(CH3)3CNH2 adsorbed on Mo(110) precovered with 2.3 (EtCp) per nm², 1.75 nm² cell
functional: RPBE//rev-vdW-DF2
remark: the same calculation in rev-vdW-DF2 missed its lab check on clean surfaces; the clean surface's cell may differ in width
ΔΔE_ads vs. clean surface (positive = weaker binding): 0.92 eV